Computed values

Task: estimate the r²SCAN result for ordered W$_{2}$CSi$_{0.5}$Ge$_{0.5}$ (P$\bar{6}$m2).
Answer: calculated density 13.65 g/cm^3, average nearest-neighbor distance ⟨d$_{NN}$⟩ 2.260 Å, unit-cell parameter a 3.154 Å, lattice constant c 12.15 Å and W-site bond length averaged over the 3 nearest neighbours 2.139 Å